Crystal & Space group & Case & Functional & Result \\
\hline
pyrite-type CdSe$_{2}$ & - & - & AMSET without the carriers' screening of phonons (r²SCAN's bands fitted to HSE06's, with spin-orbit coupling) & AMSET electron drift mobility at T = 300 K 38 cm²/(V s); AMSET power factor at 300 K and optimal electron doping 13.2 μW/(cm K²); AMSET thermopower at n = 10¹⁹ cm⁻³ and T = 300 K -355 μV K⁻¹; ZT at optimal n-type doping (T = 300 K, assumed κ$_{L}$) 0.32; AMSET electron mobility along the second-best axis at 300 K 38 cm²/(V s); Fröhlich scattering rate for electrons in the pristine material at 300 K 86.3 per ps \\
Sn2Se3 & Pnma & temperature: 300, bands: hse06, carriers: electrons, doping: 19 & AMSET without the carriers' screening of phonons (r²SCAN's bands fitted to HSE06's, with spin-orbit coupling) & AMSET electron drift mobility at T = 300 K 47 cm²/(V s); AMSET electron mobility along the second-best axis at 300 K 30 cm²/(V s); relative contribution of polar optical phonons to electron scattering in the pure crystal at 300 K 96 %; Fröhlich scattering rate for electrons in the pristine material at 300 K 69.3 per ps; electron mobility at n = 10¹⁹ cm⁻³ and 300 K (AMSET) 42 cm²/(V s); n-type electrical conductivity from AMSET at a carrier density of 10¹⁹ cm⁻³ and T = 300 K 67 S/cm \\
zirconium diselenide & P-3m1 & - & AMSET (r²SCAN's bands fitted to HSE06's, with spin-orbit coupling) & AMSET electron drift mobility at T = 300 K 47 cm²/(V s); AMSET power factor at 300 K and optimal electron doping 35.6 μW/(cm K²); AMSET thermopower at n = 10¹⁹ cm⁻³ and T = 300 K -312 μV K⁻¹; ZT at optimal n-type doping (T = 300 K, assumed κ$_{L}$) 0.60; AMSET electron mobility along the second-best axis at 300 K 60 cm²/(V s); Fröhlich scattering rate for electrons in the pristine material at 300 K 76.9 per ps \\
OsSbTe & P21/c & - & AMSET without the carriers' screening of phonons (r²SCAN's bands fitted to HSE06's, with spin-orbit coupling) & AMSET electron drift mobility at T = 300 K 28 cm²/(V s); AMSET power factor at 300 K and optimal electron doping 17.7 μW/(cm K²); AMSET thermopower at n = 10¹⁹ cm⁻³ and T = 300 K -375 μV K⁻¹; ZT at optimal n-type doping (T = 300 K, assumed κ$_{L}$) 0.36; AMSET electron mobility along the second-best axis at 300 K 26 cm²/(V s); Fröhlich scattering rate for electrons in the pristine material at 300 K 38.0 per ps \\
Zn$_{4}$Se$_{3}$S & I-42m & temperature: 300, bands: hse06, carriers: electrons, doping: 19 & AMSET (r²SCAN's bands fitted to HSE06's, with spin-orbit coupling) & AMSET electron drift mobility at T = 300 K 389 cm²/(V s); AMSET electron mobility along the second-best axis at 300 K 375 cm²/(V s); relative contribution of polar optical phonons to electron scattering in the pure crystal at 300 K 97 %; Fröhlich scattering rate for electrons in the pristine material at 300 K 27.6 per ps; electron mobility at n = 10¹⁹ cm⁻³ and 300 K (AMSET) 321 cm²/(V s); n-type electrical conductivity from AMSET at a carrier density of 10¹⁹ cm⁻³ and T = 300 K 514 S/cm \\
ScAlCO & R-3m & temperature: 300, bands: hse06, carriers: electrons, doping: 19 & AMSET without the carriers' screening of phonons (r²SCAN's bands fitted to HSE06's, with spin-orbit coupling) & AMSET electron drift mobility at T = 300 K 199 cm²/(V s); AMSET electron mobility along the second-best axis at 300 K 278 cm²/(V s); relative contribution of polar optical phonons to electron scattering in the pure crystal at 300 K 96 %; Fröhlich scattering rate for electrons in the pristine material at 300 K 17.7 per ps; electron mobility at n = 10¹⁹ cm⁻³ and 300 K (AMSET) 105 cm²/(V s); n-type electrical conductivity from AMSET at a carrier density of 10¹⁹ cm⁻³ and T = 300 K 168 S/cm \\
BaHgO$_{2}$ & R-3m & temperature: 300, bands: hse06, carriers: electrons, doping: 19 & AMSET (r²SCAN's bands fitted to HSE06's, without spin-orbit coupling) & AMSET electron drift mobility at T = 300 K 9 cm²/(V s); AMSET electron mobility along the second-best axis at 300 K 11 cm²/(V s); relative contribution of polar optical phonons to electron scattering in the pure crystal at 300 K 96 %; Fröhlich scattering rate for electrons in the pristine material at 300 K 224.6 per ps; electron mobility at n = 10¹⁹ cm⁻³ and 300 K (AMSET) 16 cm²/(V s); n-type electrical conductivity from AMSET at a carrier density of 10¹⁹ cm⁻³ and T = 300 K 26 S/cm \\
Mg3HgTe4 & R3m & temperature: 300, bands: hse06, carriers: electrons, doping: 19 & AMSET without the carriers' screening of phonons (r²SCAN's bands fitted to HSE06's, with spin-orbit coupling) & AMSET electron drift mobility at T = 300 K 247 cm²/(V s); AMSET electron mobility along the second-best axis at 300 K 312 cm²/(V s); relative contribution of polar optical phonons to electron scattering in the pure crystal at 300 K 97 %; Fröhlich scattering rate for electrons in the pristine material at 300 K 48.3 per ps; electron mobility at n = 10¹⁹ cm⁻³ and 300 K (AMSET) 145 cm²/(V s); n-type electrical conductivity from AMSET at a carrier density of 10¹⁹ cm⁻³ and T = 300 K 233 S/cm \\
Ga2SiTe & I-42d & - & AMSET without the carriers' screening of phonons (r²SCAN's bands fitted to HSE06's, with spin-orbit coupling) & AMSET electron drift mobility at T = 300 K 249 cm²/(V s); AMSET power factor at 300 K and optimal electron doping 57.9 μW/(cm K²); AMSET thermopower at n = 10¹⁹ cm⁻³ and T = 300 K -340 μV K⁻¹; ZT at optimal n-type doping (T = 300 K, assumed κ$_{L}$) 0.85; AMSET electron mobility along the second-best axis at 300 K 311 cm²/(V s); Fröhlich scattering rate for electrons in the pristine material at 300 K 15.3 per ps \\
Bi$_{3}$InSe$_{6}$ & R3m & - & AMSET without the carriers' screening of phonons (r²SCAN's bands fitted to HSE06's, with spin-orbit coupling) & AMSET electron drift mobility at T = 300 K 164 cm²/(V s); AMSET power factor at 300 K and optimal electron doping 3.0 μW/(cm K²); AMSET thermopower at n = 10¹⁹ cm⁻³ and T = 300 K -121 μV K⁻¹; ZT at optimal n-type doping (T = 300 K, assumed κ$_{L}$) 0.08; AMSET electron mobility along the second-best axis at 300 K 209 cm²/(V s); Fröhlich scattering rate for electrons in the pristine material at 300 K 45.6 per ps \\
Zn$_{2}$Ge$_{2}$AsP$_{3}$ & C2 & - & AMSET without the carriers' screening of phonons (r²SCAN's bands fitted to HSE06's, with spin-orbit coupling) & AMSET electron drift mobility at T = 300 K 653 cm²/(V s); AMSET power factor at 300 K and optimal electron doping 50.5 μW/(cm K²); AMSET thermopower at n = 10¹⁹ cm⁻³ and T = 300 K -308 μV K⁻¹; ZT at optimal n-type doping (T = 300 K, assumed κ$_{L}$) 0.85; AMSET electron mobility along the second-best axis at 300 K 593 cm²/(V s); Fröhlich scattering rate for electrons in the pristine material at 300 K 6.1 per ps \\
chalcopyrite BeSnAs2 & I-42d & - & AMSET without the carriers' screening of phonons (r²SCAN's bands fitted to HSE06's, with spin-orbit coupling) & AMSET electron drift mobility at T = 300 K 409 cm²/(V s); AMSET power factor at 300 K and optimal electron doping 20.8 μW/(cm K²); AMSET thermopower at n = 10¹⁹ cm⁻³ and T = 300 K -252 μV K⁻¹; ZT at optimal n-type doping (T = 300 K, assumed κ$_{L}$) 0.49; AMSET electron mobility along the second-best axis at 300 K 569 cm²/(V s); Fröhlich scattering rate for electrons in the pristine material at 300 K 12.7 per ps \\